Simulation summary

vacancy-compensated Cd-doped Pca2₁ Hf0.5Zr0.5O2, Cd on 6.25% of cation sites and vacancies on 3.12% of O sites, stress-free, one quasi-random Hf15Zr15Cd2O62 cell | LDA (remark: not checked against measurements) | bulk modulus K (VRH) 219 GPa | arithmetic mean of the Voigt and Reuss shear moduli 98 GPa